{"formula": "thortveitite (Sc2Si2O7)", "sg": "C2/m", "case": "Al on Si's site", "xc": "HSE06 hybrid DFT", "(+1/0) thermodynamic transition level above the valence band edge [eV]": 0.53, "(+1/0) thermodynamic transition level below the conduction band edge [eV]": 5.86, "(0/-1) thermodynamic transition level above the valence band edge [eV]": 1.07, "(0/-1) thermodynamic transition level below the conduction band edge [eV]": 5.32}
{"formula": "MgCdTe2", "sg": "I-42d", "case": "Mg vacancy", "xc": "r²SCAN+rVV10 with HSE06 band edges", "remark": "further charges may be stable", "(+2/0) thermodynamic transition level above the valence band edge [eV]": 0.37, "(+2/0) thermodynamic transition level below the conduction band edge [eV]": 2.08, "(-1/-2) thermodynamic transition level above the valence band edge [eV]": 1.09, "(-1/-2) thermodynamic transition level below the conduction band edge [eV]": 1.36}
{"formula": "HfZrO4", "sg": "Pc", "case": "Ga on Hf's site next to Ga on Hf's site, an ordered alloy", "xc": "r2SCAN meta-GGA", "remark": "the host may rearrange around Ga_Hf–Ga_Hf(0)", "(0/-2) thermodynamic transition level above the valence band edge [eV]": 0.81}
{"formula": "La3CuGeS7", "sg": "P6_3", "case": "La-site Mg", "xc": "HSE06 hybrid DFT", "remark": "further charges may be stable", "(0/-1) thermodynamic transition level above the valence band edge [eV]": 0.49, "(0/-1) thermodynamic transition level below the conduction band edge [eV]": 2.22}
{"formula": "aluminum nitride", "case": "native N interstitial next to Al-site Ga", "xc": "HSE06 hybrid DFT", "(0/-1) thermodynamic transition level above the valence band edge [eV]": 2.69, "(0/-1) thermodynamic transition level below the conduction band edge [eV]": 2.91, "(-1/-3) thermodynamic transition level above the valence band edge [eV]": 4.98, "(-1/-3) thermodynamic transition level below the conduction band edge [eV]": 0.62}
{"formula": "2H-tungsten diselenide", "sg": "P6_3/mmc", "case": "Co interstitial", "xc": "r²SCAN+rVV10 with HSE06 band edges", "(+1/0) thermodynamic transition level above the valence band edge [eV]": 0.77, "(+1/0) thermodynamic transition level below the conduction band edge [eV]": 0.73, "(0/-1) thermodynamic transition level above the valence band edge [eV]": 0.94, "(0/-1) thermodynamic transition level below the conduction band edge [eV]": 0.56}
{"formula": "calcium thiogallate", "sg": "Fddd", "case": "S-on-Ga antisite, 32h site at (0.12, 0.26, 0.75)", "xc": "r²SCAN with HSE06 band edges", "(+2/+1) thermodynamic transition level above the valence band edge [eV]": 0.49, "(+2/+1) thermodynamic transition level below the conduction band edge [eV]": 3.46, "(0/-1) thermodynamic transition level above the valence band edge [eV]": 1.97, "(0/-1) thermodynamic transition level below the conduction band edge [eV]": 1.99, "(-1/-2) thermodynamic transition level above the valence band edge [eV]": 2.45, "(-1/-2) thermodynamic transition level below the conduction band edge [eV]": 1.50}
{"formula": "Bi2GeO5", "sg": "Cmc2_1", "case": "O-site N, position 4a, x/a = 0, y/b = 0.42, z/c = 0.77", "xc": "r²SCAN with HSE06 band edges", "(+1/0) thermodynamic transition level above the valence band edge [eV]": 0.69, "(+1/0) thermodynamic transition level below the conduction band edge [eV]": 3.07, "(0/-1) thermodynamic transition level above the valence band edge [eV]": 1.30, "(0/-1) thermodynamic transition level below the conduction band edge [eV]": 2.46}
{"formula": "orthorhombic perovskite potassium calcium fluoride", "case": "native F interstitial", "xc": "r²SCAN with HSE06 band edges", "(+1/0) thermodynamic transition level above the valence band edge [eV]": 0.85, "(+1/0) thermodynamic transition level below the conduction band edge [eV]": 8.11, "(0/-1) thermodynamic transition level above the valence band edge [eV]": 2.55, "(0/-1) thermodynamic transition level below the conduction band edge [eV]": 6.42}
{"formula": "Ti2O(PO4)2", "sg": "P-1", "case": "H interstitial", "xc": "r²SCAN with HSE06 band edges", "(+1/0) thermodynamic transition level above the valence band edge [eV]": 3.49, "(+1/0) thermodynamic transition level below the conduction band edge [eV]": 1.31}
{"formula": "ScInO3", "sg": "R-3", "case": "native O interstitial", "xc": "HSE06 hybrid DFT", "(+2/+1) thermodynamic transition level above the valence band edge [eV]": 0.20, "(+2/+1) thermodynamic transition level below the conduction band edge [eV]": 4.68, "(+1/0) thermodynamic transition level above the valence band edge [eV]": 0.73, "(+1/0) thermodynamic transition level below the conduction band edge [eV]": 4.15, "(0/-2) thermodynamic transition level above the valence band edge [eV]": 3.17, "(0/-2) thermodynamic transition level below the conduction band edge [eV]": 1.70}
{"formula": "Pb2(BO3)Br", "sg": "P321", "case": "interstitial Br", "xc": "r²SCAN with HSE06 band edges", "(0/-1) thermodynamic transition level above the valence band edge [eV]": 1.08, "(0/-1) thermodynamic transition level below the conduction band edge [eV]": 3.21}
{"formula": "Ag2ZnSiTe4", "sg": "I-4", "case": "Ag monovacancy, position 2a, x/a = 0, y/b = 0, z/c = 0", "xc": "HSE06 hybrid DFT", "(0/-1) thermodynamic transition level above the valence band edge [eV]": 0.04, "(0/-1) thermodynamic transition level below the conduction band edge [eV]": 1.51}
{"formula": "beta-silicon nitride", "sg": "P6_3/m", "case": "Si-site P next to Si-site P", "xc": "HSE06 hybrid DFT", "remark": "some electrons of P_Si–P_Si(-4) may be the host's own; P_Si–P_Si(-4) may not be converged", "(-2/-4) thermodynamic transition level above the valence band edge [eV]": 5.40, "(-2/-4) thermodynamic transition level below the conduction band edge [eV]": 0.37}
{"formula": "alpha-vanadium(V) oxide", "sg": "Pmmn", "case": "native O interstitial", "xc": "HSE06 hybrid DFT", "remark": "further charges may be stable", "(0/-2) thermodynamic transition level above the valence band edge [eV]": 2.82, "(0/-2) thermodynamic transition level below the conduction band edge [eV]": 0.45}
{"formula": "Be2Sn2As3P", "sg": "C2", "case": "Be-site Al", "xc": "HSE06 hybrid DFT", "(+1/0) thermodynamic transition level above the valence band edge [eV]": 1.34, "(+1/0) thermodynamic transition level below the conduction band edge [eV]": 0.03}
{"formula": "cadmium germanium nitride", "sg": "I-42d", "case": "native N interstitial", "xc": "HSE06 hybrid DFT", "(+2/+1) thermodynamic transition level above the valence band edge [eV]": 0.97, "(+2/+1) thermodynamic transition level below the conduction band edge [eV]": 1.05, "(+1/0) thermodynamic transition level above the valence band edge [eV]": 1.86, "(+1/0) thermodynamic transition level below the conduction band edge [eV]": 0.16}
{"formula": "BiMg2O2(PO4)", "sg": "Pnma", "case": "Mg-on-Bi antisite", "xc": "r²SCAN with HSE06 band edges", "(0/-1) thermodynamic transition level above the valence band edge [eV]": 1.52, "(0/-1) thermodynamic transition level below the conduction band edge [eV]": 3.57}
{"formula": "InGa3N4", "sg": "P3m1", "case": "N-on-In antisite", "xc": "r²SCAN with HSE06 band edges", "(+2/+1) thermodynamic transition level above the valence band edge [eV]": 0.44, "(+2/+1) thermodynamic transition level below the conduction band edge [eV]": 1.42, "(+1/0) thermodynamic transition level above the valence band edge [eV]": 1.30, "(+1/0) thermodynamic transition level below the conduction band edge [eV]": 0.56}
{"formula": "NaCa2Si3O8(OH)", "sg": "P-1", "case": "Si monovacancy, crystallographic site 2i, (x, y, z) = (0.15, 0.55, 0.78)", "xc": "HSE06 hybrid DFT", "(-1/-2) thermodynamic transition level above the valence band edge [eV]": 3.17, "(-1/-2) thermodynamic transition level below the conduction band edge [eV]": 3.59, "(-2/-4) thermodynamic transition level above the valence band edge [eV]": 4.23, "(-2/-4) thermodynamic transition level below the conduction band edge [eV]": 2.53}
{"formula": "BaIn2O4", "sg": "P21/m", "case": "O vacancy, site 2e at 0.64 0.25 0.07", "xc": "DD-RSH-CAM", "remark": "further charges may be stable", "(+2/+1) thermodynamic transition level above the valence band edge [eV]": 3.66, "(+2/+1) thermodynamic transition level below the conduction band edge [eV]": 1.36, "(+1/0) thermodynamic transition level above the valence band edge [eV]": 3.84, "(+1/0) thermodynamic transition level below the conduction band edge [eV]": 1.18}
{"formula": "NaPr(SeO4)2", "sg": "P-1", "case": "O-site N, crystallographic site 2i, (x, y, z) = (0.27, 0.8, 0.98)", "xc": "HSE06 hybrid DFT", "remark": "further charges may be stable; 4f levels left out", "(0/-1) thermodynamic transition level above the valence band edge [eV]": 3.68, "(0/-1) thermodynamic transition level below the conduction band edge [eV]": 2.10}
{"formula": "ferroelectric orthorhombic zirconium dioxide", "case": "Zr-site Fe", "xc": "r²SCAN with HSE06 band edges", "(-2/-3) thermodynamic transition level above the valence band edge [eV]": 5.12, "(-2/-3) thermodynamic transition level below the conduction band edge [eV]": 0.38, "(-3/-4) thermodynamic transition level above the valence band edge [eV]": 5.26, "(-3/-4) thermodynamic transition level below the conduction band edge [eV]": 0.24}
{"formula": "carbon", "sg": "Fd-3m", "case": "H interstitial next to a substitutional S impurity", "xc": "HSE06 hybrid DFT", "(+1/0) thermodynamic transition level above the valence band edge [eV]": 4.03, "(+1/0) thermodynamic transition level below the conduction band edge [eV]": 1.27, "(0/-1) thermodynamic transition level above the valence band edge [eV]": 5.24, "(0/-1) thermodynamic transition level below the conduction band edge [eV]": 0.06}